Simulation summary

transition-state theory on rev-vdW-DF2//r2SCAN+rVV10 (no better than guessing on published processes) predicts that the initial uptake of HfCl4 after the inhibitor benzotriazole (100 Pa; a layer with a one-molecule gap in each cell wherever it stays) on bare W(110) versus amorphous SiO2 with 4.1 OH per nm² (precursor at 10 Pa) (remark: this method missed its lab check on sticking probabilities; first steps on ideal surfaces, not a film's selectivity; one patch of a glass that a learned potential made; the slab has a lower form; this approach missed its lab check on selectivity; uptake on SiO2 may be too low; uptake on W(110) may be too high) has a log10 of the uptake selectivity for W(110) over SiO₂ (ratio of rates) at 250 °C of 3.8 and a log10 of the uptake selectivity for W(110) over SiO₂ (ratio of rates) at 350 °C of 3.8.